Calculated properties

According to a search for surface states (r2SCAN+rVV10), AgBeAlTe3 in Cc, No. 9 has a theoretical energy range of the band gap covered by surface states of 0.06 eV, a theoretical in-gap extent of occupied surface states above the bulk VBM of 0.00 eV and a theoretical energy depth to which empty surface states extend into the bandgap of 0.06 eV.